Calculated properties

CdInGaO4 [Imma] by DFT-PBE (remark: doubtful) → reciprocal of the direction-averaged inverse hole effective mass 1.445 m₀
rhombohedral BiSbSeTe2 [No. 160] by r2SCAN+rVV10 → reciprocal of the direction-averaged inverse hole effective mass 0.068 m₀
HfSnSiGeO8 [I-4m2] by DFT-PBE → reciprocal of the direction-averaged inverse hole effective mass 2.279 m₀
ZrSnGe2O8 [P-1] by DFT-PBEsol (remark: doubtful) → reciprocal of the direction-averaged inverse hole effective mass 2.526 m₀
rhombohedral ordered Sc0.6In0.2Ga0.2N [No. 160] by DFT (LDA) → reciprocal of the direction-averaged inverse hole effective mass 0.595 m₀, Hill shear modulus 118.1 GPa, E_Hill 301.0 GPa, highest Gamma-point phonon wavenumber of the calculated cell 656.5 cm⁻¹, mixing energy relative to Sc3In2N5 and Sc3Ga2N5 in the R-3m structure 10.97 meV/atom, ν_H 0.275
Al4ZrTiO10 [Amm2] by DFT-PBEsol → reciprocal of the direction-averaged inverse hole effective mass 1.090 m₀, Hill shear modulus 87.74 GPa, E_Hill 226.6 GPa, highest Gamma-point phonon wavenumber of the calculated cell 853.4 cm⁻¹, ν_H 0.291, longitudinal sound speed in the polycrystalline material 8.662 km/s
tetragonal O2Zr [No. 137] by DFT-PBE (remark: doubtful) → reciprocal of the direction-averaged inverse hole effective mass 1.450 m₀
Ga2TeSe [P63mc], sheet, 1 layer by r2SCAN+D3(BJ) → reciprocal of the direction-averaged inverse hole effective mass 0.204 m₀
BPC2 [P2221] by RPBE → reciprocal of the direction-averaged inverse hole effective mass 0.291 m₀
orthorhombic AsB6P4Sb [No. 21] by DFT-PBEsol → reciprocal of the direction-averaged inverse hole effective mass 0.268 m₀, Hill shear modulus 136.8 GPa, E_Hill 315.1 GPa, highest Gamma-point phonon wavenumber of the calculated cell 768.2 cm⁻¹, mixing energy relative to B3P2As and B3P2Sb in the I-4m2 structure 7.669 meV/atom, ν_H 0.152
monoclinic ordered Hg0.25Zn0.75Te0.5Se0.5 [No. 8] by revPBE → reciprocal of the direction-averaged inverse hole effective mass 0.159 m₀
tetragonal O8ScTaTi2 [No. 82] by DFT-PBE → reciprocal of the direction-averaged inverse hole effective mass 1.810 m₀
AlSb [F-43m] by PW91 → reciprocal of the direction-averaged inverse hole effective mass 0.163 m₀; vs experiment: hole mass = 0.39 m_e
tetragonal HgSe4SnZn [No. 82] by GLLB-SC → reciprocal of the direction-averaged inverse hole effective mass 0.261 m₀
hexagonal Cl6CsMg2Tl [No. 187] by DFT (LDA) → reciprocal of the direction-averaged inverse hole effective mass 1.625 m₀
monoclinic Mg4S3Te3Zn2 [No. 8] by vdW-DF-C09 → reciprocal of the direction-averaged inverse hole effective mass 0.440 m₀, mixing energy relative to Mg2STe and Zn2STe in the P3m1 structure 2.956 meV/atom